Q: What does ωB97M-V//ωB97X-D3(BJ) give for the gas-phase dissociative electron attachment e⁻ + Mo(NtBu)Cl → MoCl + NtBu⁻ (remark: not checked against measurements)?
A: The Eth (thermochemical, 0 K) is 4.21 eV.

Task: estimate the r2SCAN+rVV10 result for a lone Cu adatom on the Sn-alloyed Mo(110) surface, with Sn in 25% of top-layer sites (remark: not checked against measurements; the added element's arrangement is assumed).
Answer: minimum activation energy for surface diffusion by hopping 0.689 eV

Q: What does rev-vdW-DF2//r2SCAN+rVV10 give for Cl2 adsorbed on hydroxylated hexagonal La2O3(0001), with 10.0 OH per nm² (coverage 0.83 per nm², reacted: split into 2 × Cl (on La), 1 Cl-Cl bond opened) (remark: not checked against measurements; one of several forms of this termination; the surface is metastable, as it has a lower form; other products may be lower)?
A: The reactive adsorption energy from the gas (negative if exothermic) is -1.83 eV.

Q: What does scalar-relativistic r2SCAN give for an isolated He⁰–W⁰ atom pair (lowest-energy state found, ratio of the interatomic potential to the unscreened nuclear repulsion) (remark: not checked against measurements)?
A: The screening function at an interatomic distance of 0.1 Å is 0.429, the screening function at an interatomic distance of 0.125 Å is 0.367, the screening function at an interatomic distance of 0.15 Å is 0.315, the screening function at an interatomic distance of 0.2 Å is 0.233, the screening function at an interatomic distance of 0.25 Å is 0.177 and the screening function at an interatomic distance of 0.3 Å is 0.138.

Q: What does DFT (r2SCAN) give for a Ga atom (bonded to 4 O; 3.76 Å from the defect) at interstitial H (charge +1; as a hydroxyl; nearest metals Ga at 2.4 Å, Ga at 2.6 Å, Ga at 2.6 Å, Ga at 3.1 Å and Ga at 3.4 Å) in Ga2O3 in the amorphous state (remark: not checked against measurements; a learned potential made the glass; includes a lasting rearrangement of the glass; without the cell's charged background, about 0.2 eV higher per unit of positive charge; with the core hole its sign may differ)?
A: The Ga 1s binding energy shift without final-state effects, relative to the Ga average in the defect-free film is 0.07 eV and the initial-state chemical shift of the Ga 1s XPS binding energy from the same atom's defect-free value is 0.06 eV.

Q: What does DFT (r2SCAN) give for S replacing O neighboring an O vacancy in α-quartz SiO2 [P3_221] (in the q = 0 charge state) (remark: such values missed their lab check)?
A: The initial-state chemical shift of the oxygen 1s binding energy for one atom 2.5 Å from the centre of the defect, referenced to the perfect lattice is 0.03 eV, the initial-state chemical shift of the oxygen 1s binding energy for one atom 2.6 Å from the centre of the defect, referenced to the perfect lattice is 0.02 eV, the O 1s binding energy shift from the defect-free crystal in the initial-state approximation, for one atom 3.1 Å from the defect centre (lower value of 2 site types at this distance) is -0.02 eV, the initial-state O 1s core-level shift (CLS, binding-energy scale) from pristine bulk for one atom in the shell 3.1 Å from the defect center, higher in value of the shell's 2 site classes is 0.10 eV, the O 1s binding energy shift from the defect-free crystal in the initial-state approximation, for one atom 3.2 Å from the defect centre (lower value of 2 site types at this distance) is -0.09 eV and the initial-state O 1s core-level shift (CLS, binding-energy scale) from pristine bulk for one atom in the shell 3.2 Å from the defect center, higher in value of the shell's 2 site classes is 0.01 eV.

Task: estimate the ωB97M-V//PBE0-D3(BJ) result for the gas-phase reaction TaCl3 → TaCl2 + Cl (remark: spin-contaminated; a ground state's spin is unsure).
Answer: bond dissociation enthalpy at 298 K 473.0 kJ mol⁻¹, ΔG_rxn at 298 K and 1 bar 435 kJ mol⁻¹, ΔG_rxn at 500 K and 1 bar 408 kJ mol⁻¹ and ΔG_rxn at 700 K and 1 bar 382 kJ mol⁻¹

Q: What does DFT (LDA) give for polar orthorhombic (Pca21) HfO2 with La on 12.5% of the cation sites and Ta on 12.5% of the cation sites (stress-free, one quasi-random Hf24La4Ta4O64 cell, single domain, axis 1 the long one and 3 along the polarization as counted from fluorite) (remark: not checked against measurements)?
A: The C11 is 340 GPa, the C22 is 382 GPa, the C33 is 326 GPa, the C23 is 136 GPa, the C13 is 108 GPa and the C12 is 153 GPa.

Task: estimate the hybrid DFT (HSE06) result for amorphous indium zinc oxide (In:Zn = 1:1 in atomic ratio) with interstitial oxygen (site of a peroxide dumbbell at defect charge 0, one O lying 1.96 Å from Zn and 2.13 Å from In, its partner 1.92 Å from Zn and 2.35 Å from In) (remark: a learned potential made the glass; not checked against measurements, and a related check on crystals missed; a single hole may be bound too weakly; one site in one model; a lower form of another sort isn't counted).
Answer: E_CBM - E(0/-) 0.38 eV, E_CBM - E(-/2-) 1.01 eV, E(0/-) - E_VBM 1.51 eV and E(-/2-) - E_VBM 0.87 eV

Task: estimate the PBEsol (partly with r2SCAN force constants) + T-matrix and Boltzmann transport result for P replacing Ga in GaN (direction-averaged, defect charge +2, carrier-phonon scattering not included) (remark: the same calculation in r2SCAN missed its lab check on dopants that give free carriers; the defect's scattering is probably a little low).
Answer: lattice thermal conductivity (LTC) with 1 × 10^17 defects/cm^3 at room temperature 224 W m⁻¹ K⁻¹, kL (300 K, defect conc. 1e18 cm⁻³) 221 W m⁻¹ K⁻¹, phonon thermal conductivity at room temperature and a defect density of 1 × 10¹⁹ cm⁻³ 201 W m⁻¹ K⁻¹, lattice thermal conductivity (LTC) with 1 × 10^20 defects/cm^3 at room temperature 140 W m⁻¹ K⁻¹ and phononic thermal conductivity at room temperature with 1 × 10²¹ defects per cubic centimetre 69.2 W m⁻¹ K⁻¹

Task: estimate the DFT (r2SCAN) result for Ge-doped InGaZnO4 (R3m, 11.1% of Ga sites substituted, 1.4×10²¹ cm⁻³) (Ga and Zn on separate crystal planes, periodically arranged neutral dopants, cell fixed to the undoped r2SCAN one, spin-orbit interaction omitted) (remark: not checked against measurements).
Answer: EF relative to the CB edge 1.341 eV

Q: What does DFT (r2SCAN) give for a Ti vacancy in anatase (TiO2) (lowest-energy structure taken separately for each charge) (remark: a doubtful state; not checked against measurements)?
A: The relaxation volume in charge state 0 is 6.3 Å^3.